Simulation summary

formula, symmetry, case, experiment, theory, remark, result
MoSSe, -, "nanosheet, under an in-plane biaxial strain of +0.5%", -, DFT-PBE, doubtful, VBM depth below vacuum 6.00 eV
Hg2Ag3Zr3, "Pmm2, orthorhombic", -, -, DFT-PBEsol, -, DOS near EF (about ±0.2 eV) 0.620 states/eV per atom
SnGeTe4, Cmc21, -0.75% biaxial strain in the (010) plane, -, rev-vdW-DF2, -, average volume per atom 30.9 Å³ per atom
Al3Ni2Co, "P2/m, monoclinic", -, -, DFT-PBEsol, -, DOS near EF (about ±0.4 eV) 0.559 states/eV per atom; configurational energy (P21/m ordering taken as zero) 2.323 meV/atom
wurtzite gallium arsenide, "P6_3mc, hexagonal", -, "GaAs (zincblende, F-43m): band gap = 1.4 eV", DFT-r2SCAN, -, calculated direct band gap 0.966 eV
Mg2NaAs2, "R-3m, rhombohedral", -, -, DFT (LDA), -, DOS near EF (about ±0.2 eV) 0.326 states/eV per atom
InScNAs, P3m1, -, -, DFT-PBE, -, enthalpy of formation -0.57 eV per atom
MgZnCu, Imma, -, -, DFT-PBE, -, average volume per atom 15.4 Å³ per atom
ScCu3In2O6, C2/m, +0.5% uniaxial strain along [010], -, PBEsol+U, doubtful, mh* (harmonic average over directions) 2.732 m0
CrFeHgZn, P4mm, at 8 GPa, -, RPBE, not the ground state, average volume per atom 15.0 Å³ per atom
Ga2NAs, "P3m1, trigonal", -, -, MACE-MPA-0 (machine-learned potential), without LO-TO splitting, ω_max(Γ) 391 cm^-1
Al2GaN3, "P3m1, trigonal", -, -, DFT-PBEsol, -, unit cell dimension a 3.124 angstrom; c-axis lattice parameter 7.650 angstrom; theoretical density 4.256 g/cm³; average nearest-neighbor distance ⟨dNN⟩ 1.901 angstrom; minimum first-shell distance around N 1.887 angstrom; d_max from N to its first coordination shell 1.955 angstrom